Computed values

Compound & Space group & Functional & Result \\
\hline
LaSeS & I4/mmm, no. 139 & r²SCAN & 11 component of the elastic stiffness tensor in Voigt notation 136 GPa; 12 component of the elastic stiffness tensor in Voigt notation 52.7 GPa; 13 component of the elastic stiffness tensor in Voigt notation 43.6 GPa; 33 component of the elastic stiffness tensor in Voigt notation 146 GPa; 44 component of the elastic stiffness tensor in Voigt notation 38.2 GPa; 66 component of the elastic stiffness tensor in Voigt notation 27.1 GPa \\
Mo$_{2}$Pt$_{9}$Cu & P4/mmm, no. 123 & r²SCAN & calculated E$_{gap}$ 0.00 eV \\
Y$_{2}$Mg$_{2}$Ru & I4/mmm, no. 139 & r²SCAN & reflectivity at 450 nm 58 %; reflectivity at 550 nm 59 %; reflectivity at 633 nm 60 %; reflectivity at 650 nm 61 % \\
LaPt$_{4}$Au & F$\bar{4}$3m, no. 216 & r²SCAN & position of the reflectivity dip 600 nm; dip reflectance 47 % \\
Ba$_{7}$SiN$_{6}$ & Pbcn, no. 60 & r²SCAN & number of electrons in occupied 5p states per Ba atom 5.9; occupied Ba 5p band centre relative to the VBM -12.65 eV; number of electrons in occupied 3p states per Si atom 1.3; occupied Si 3p band centre relative to the VBM -3.95 eV; number of electrons in occupied 2p states per N atom 4.7; occupied N 2p band centre relative to the VBM -1.19 eV \\
SeF & P1, no. 1 & r²SCAN+rVV10 & m$_{e}$* (DOS) 4.6 m0; effective density of states for electrons at room temperature 2.5e+20 cm⁻³; energy separation between the two lowest conduction bands 0.15 eV; effective mass of holes 1.6 m0; valence-band density-of-states effective mass 4.8 m0; valence-band effective DOS at room temperature 2.6e+20 cm⁻³ \\
KFeIrO$_{6}$ & C2, no. 5 & r²SCAN+U & Fe spin moment magnitude (with SOC) 3.18 μB; Ir spin moment magnitude (with SOC) 0.57 μB \\
Tb$_{3}$FeB$_{7}$ & Cmcm, no. 63 & r²SCAN & mean Tb Bader volume 15.1 Å³; mean Fe Bader volume 10.3 Å³; mean B Bader volume 10.1 Å³ \\
AlNb$_{3}$(AsO$_{4}$)$_{6}$ & R3, no. 146 & r²SCAN & effective hole mass parallel to the ab plane 20 m0; c-axis hole mass m$_{h}$,c 8.5 m0 \\
SrMgAl & Pnma, no. 62 & r²SCAN & absorption cross section per unit volume of a small sphere in water from 400 to 700 nm 20 μm²/μm³; absorption cross section per unit volume of a small sphere in water from 700 to 1350 nm 5.3 μm²/μm³ \\
CoPdPt & Cmcm, no. 63 & r²SCAN & reflectivity at 450 nm 65 %; reflectivity at 550 nm 67 %; reflectivity at 633 nm 70 %; reflectivity at 650 nm 70 % \\
TiV$_{2}$Cr & P4/mmm, no. 123 & r²SCAN & Re ε$_{r}$ at 633 nm wavelength 8.9; imaginary part of the dielectric function at 633 nm 20 \\